Simulation summary

r2SCAN meta-GGA run on TaMo2CrN2 (#99) finished: electronic DOS in a window of about ±0.4 eV centered on the Fermi energy = 0.375 states/eV per atom, degree of spin polarisation around E_F = 17.77 %, highest spin magnetic moment among all atomic sites = 2.409 μB
HSE06 hybrid DFT run on bcc sodium finished: electronic DOS in a window of about ±0.4 eV centered on the Fermi energy = 0.441 states/eV per atom
HISS run on Ta2GaC MAX phase, Sn incorporated on the Ta sublattice, 1 in 16 finished: electronic DOS in a window of about ±0.4 eV centered on the Fermi energy = 0.280 states/eV per atom
HSE06 hybrid DFT run on Ca2Pt4ZnSi3 (#115), neutral Ca on the Zn site, 40-atom cell finished: electronic DOS in a window of about ±0.4 eV centered on the Fermi energy = 0.415 states/eV per atom
rMS-RPBEl run on TaAl (#141), Ga incorporated on the Al sublattice, 1 in 18 finished: electronic DOS in a window of about ±0.4 eV centered on the Fermi energy = 0.583 states/eV per atom
HSE06 hybrid DFT run on CaZn2Al2 (#67) finished: electronic DOS in a window of about ±0.4 eV centered on the Fermi energy = 0.304 states/eV per atom
HSE06 hybrid DFT run on YPd2Sn (#194), neutral Pd self-interstitial, 32-atom cell finished: electronic DOS in a window of about ±0.4 eV centered on the Fermi energy = 0.384 states/eV per atom
HSE06 hybrid DFT run on D022 titanium trialuminide (#139), Au incorporated on the Al sublattice (site 1 of 2), 1 in 27 finished: electronic DOS in a window of about ±0.4 eV centered on the Fermi energy = 0.388 states/eV per atom